First-principles data

formula & space group & theory & remark & result \\
\hline
La3SbS2 & Immm & r2SCAN+rVV10 & - & intensity reflection coefficient at 450 nm 26 %; intensity reflection coefficient at 550 nm 24 %; intensity reflection coefficient at 633 nm 20 %; intensity reflection coefficient at 650 nm 19 % \\
NaInSn$_2$Br$_6$ & P1, No. 1 & r2SCAN+rVV10 & - & m$_e$* at 20° from [101] 0.52 mₑ; m$_e$* at 12° from [11−1] 1.1 mₑ; m$_e$* at 5° from [1−1−1] 2.4 mₑ \\
Li$_3$Ca$_2$PaSe$_6$ & C2/m, No. 12 & r2SCAN shifted to the HSE06 gap & - & refractive index n for 589 nm light polarised normal to (001) 2.50; index of refraction along b at a wavelength of 589 nm 2.53; index of refraction along a at a wavelength of 589 nm 2.53 \\
delafossite PrCuO$_2$ & - & r²SCAN & - & elastic tensor component C$_{11}$ 169 GPa; elastic tensor component C$_{12}$ 68.3 GPa; elastic tensor component C$_{13}$ 85.6 GPa; elastic tensor component C$_{33}$ 223 GPa; elastic tensor component C$_{44}$ 10.0 GPa; elastic tensor component C$_{14}$ -2.1 GPa \\
Sr$_3$Pt$_2$Al$_2$ & Pbcm, No. 57 & r²SCAN & - & calculated band gap with SOC 0.00 eV \\
Cs3NdHo2Se6 & C2/m & HSE06 & 4f levels left out & calculated lowest direct bandgap 3.00 eV \\
Ba$_2$Ag$_2$SbP & P-6m2, No. 187 & r2SCAN+rVV10 & - & number of 5p electrons per antimony atom in filled states 4.6; DOS-weighted average of E − E$_{VBM}$ over occupied Sb 5p states -2.43 eV; number of 3p electrons per phosphorus atom in filled states 4.6; DOS-weighted average of E − E$_{VBM}$ over occupied P 3p states -2.57 eV \\
Mn$_{12}$Ge$_5$ & R32, No. 155 & r²SCAN & - & elastic shear modulus 40.7 GPa; Young's modulus E 103 GPa; Poisson's ratio ν 0.26; D$_{calc}$ 6.78 g/cm^3; bulk modulus B 71.0 GPa; elastic anisotropy (universal index) 0.35 \\